Computed values

Q: What does DFT-PBEsol give for ScCuBe2Te4 (I-42m, No. 121) (remark: without LO-TO splitting)?
A: The highest optical phonon frequency at Γ is 459 cm^-1.

Q: What does DFT-r2SCAN give for WVNbZr (F-43m, No. 216) (on the lattice of TiNbVW)?
A: The mean nearest-neighbour distance is 2.743 Å and the average distance from the Zr site to its 8 nearest neighbors is 2.743 Å.

Q: What does DFT-HSE06 give for antifluorite Mg2Si?
A: The calculated minimum direct band gap is 2.575 eV.
When it is measured, the smallest direct gap is 2.27 eV (antifluorite, E0 transition at k = 0, tentative assignment, electroreflectance).

Task: estimate the DFT-HSE06 result for Mg3Cu2In (P4/mmm) (+1.5% biaxial strain in the (001) plane) (remark: doubtful: this method may have relaxed the cell to another structure than the given one; without LO-TO splitting).
Answer: highest optical phonon frequency at Γ 265 cm^-1

Task: estimate the PBEsol+D3(BJ) result for GaCsH4 (F-43m, No. 216).
Answer: formation energy -0.2 eV atom⁻¹

Task: estimate the DFT-PBEsol result for Ru2CaSiGe (I4mm, No. 107).
Answer: bulk resistivity × MFP, basal plane 19.33 10⁻¹⁶ Ω m², product of resistivity and electron mean free path along the c direction 45.95 10⁻¹⁶ Ω m², Poisson's ratio ν_H in the Hill approximation 0.286, longitudinal sound velocity v_l (polycrystalline) 5.553 km s⁻¹, S-wave velocity of the polycrystalline material 3.039 km s⁻¹ and Debye temperature from elastic wave velocities 391.4 K

Q: What does PET-OMat-S (machine-learned potential) give for ThNa2As2 (P-3m1, No. 164) (+2.4% biaxial strain in the (11-20) plane)?
A: The cell volume per atom is 28 Å³ per atom.

Q: What does DFT-HSE06 give for MgS (Pmmn, No. 59)?
A: The calculated minimum direct band gap is 4.445 eV.